First-principles data

At the PET-OMAD-S (machine-learned potential) level, V(N)^0 in TaWCN [Pmm2] (32 atoms per supercell, pure elements as reference) shows a ΔE_f of 3.83 eV.

At the DFT (PBE) level, Al6AsPN4 [Cm] shows a ρ_calc of 3.315 g/cm3, a ⟨d_NN⟩ of 2.006 angstrom, a unit cell dimension a of 5.834 angstrom, a unit-cell edge length b of 10.29 angstrom, a lattice parameter c of 5.404 angstrom and a lattice angle β of the conventional cell of 90.09 deg.

According to DFT (r2SCAN), Y(Hf) in HfZr3C4 [Cmmm] (-2.4% (110) epitaxial strain, dopant fraction 1/4) has a DOS near E_F (about ±0.4 eV) of 0.144 states/eV per atom.

According to DFT (PBEsol), Cr(Ni) in NiCo2S4 [I4_1/amd] (1/4 substitution) has a substitution energy E_sub of 0.59 eV.